Simulation summary

Task: estimate the r²SCAN result for Zn substituting for Sn in tetragonal Mg<sub>9</sub>GaSn<sub>2</sub> (space group P4/mmm, tetragonal) (sublattice concentration 1/8).
Answer: lattice constant a 4.393 Å, lattice constant c 13.24 Å, mean distance from the doped site to its 12 nearest neighbours 3.083 Å and change in volume per atom -0.709 %